DFT results

Q: What does DFT (r2SCAN) give for Ba2BiCmO6 [P2_1/c, no. 14]?
A: The barium electric field gradient (Vzz) is -6.21 ×10²¹ V/m², the electric field gradient asymmetry η at the barium nucleus is 0.28, the magnitude of the Ba quadrupole coupling constant is 35.4 MHz, the highest nuclear quadrupole resonance frequency of barium is 17.9 MHz, the bismuth electric field gradient (Vzz) is -1.25 ×10²¹ V/m² and the electric field gradient asymmetry η at the bismuth nucleus is 0.97.

Q: What does DFT (r2SCAN) give for Tl4WO5 [I4/m, no. 87]?
A: The thallium electric field gradient (Vzz) is 8.72 ×10²¹ V/m², the electric field gradient asymmetry η at the thallium nucleus is 0.40, the tungsten electric field gradient (Vzz) is 24.2 ×10²¹ V/m² and the electric field gradient asymmetry η at the tungsten nucleus is 0.00.

Task: estimate the DFT (r2SCAN) result for KAl2O2(PO4) [C2/c, no. 15].
Answer: potassium electric field gradient (Vzz) 2.34 ×10²¹ V/m², electric field gradient asymmetry η at the potassium nucleus 0.50, magnitude of the K quadrupole coupling constant 3.42 MHz, highest nuclear quadrupole resonance frequency of potassium 1.78 MHz, aluminum electric field gradient (Vzz) -1.38 ×10²¹ V/m² and electric field gradient asymmetry η at the aluminum nucleus 0.77

Q: What does DFT (r2SCAN) give for RbZn(SO4)Cl [P2_1/c, no. 14]?
A: The rubidium electric field gradient (Vzz) is 2.24 ×10²¹ V/m², the electric field gradient asymmetry η at the rubidium nucleus is 0.82, the magnitude of the Rb quadrupole coupling constant is 7.24 MHz, the highest nuclear quadrupole resonance frequency of rubidium is 4.00 MHz, the zinc electric field gradient (Vzz) is -2.97 ×10²¹ V/m² and the electric field gradient asymmetry η at the zinc nucleus is 0.16.